HSE06 run on Si dangling bond back-bonded to three Si atoms near the SiO₂/Si(001) interface (model 3), 0.8 Å into the Si from interface 2, total charge 0, reaction: Si• + HCl → Si-Cl + H (remark: one path at one site in one model; the released atom ends up bonded, not free; may include a change elsewhere in the stack; not checked against measurements) finished: relative energy of the transition state (zero: separated neutral dangling bond and HCl gas molecule) = 1.61 eV, final-state energy, EFS, with the bare neutral dangling bond and HCl in the gas phase as the energy zero = 0.50 eV